At the r2SCAN+U level, BeCoO4Si in I-4, no. 82 shows a net magnetic moment μ of 0.00 Bohr magnetons per atom.

At the r2SCAN+rVV10 level, Ge2SSe in Pmn21, no. 31 shows a net magnetic moment μ of 0.00 Bohr magnetons per atom.

At the r2SCAN+U level, F6Mn2Ni in R3, no. 146 shows a net magnetic moment μ of 0.89 Bohr magnetons per atom.

At the r²SCAN level, anatase TiO2 in I41/amd shows a net magnetic moment μ of 0.00 Bohr magnetons per atom.